Simulation summary

With r2SCAN, we obtain for GeBiGaSe4 in I-4m2, #119 (on the lattice of GeBiSbSe4) (remark: doubtful: the gap is so narrow that the bands may be crossed or inverted) a computed band gap of 0.06 eV.
Calculations on AsSbSTe2 in R3m with HSE06@PBE (remark: doubtful: the step to a band edge, which was taken from another method's bands, may not hold here) yield a computed band gap of 0.39 eV.
With PBEsol, we obtain for KBaZrNbO6 in F-43m a computed band gap of 2.29 eV.
With HSE06@PBE, we obtain for rutile hafnium oxide in P42/mnm, #136 (-0.8% biaxial strain in the (001) plane) a computed band gap of 5.90 eV. Measurements on unstrained HfO2 (amorphous) find a band gap of 5.7 eV (electron energy loss spectroscopy).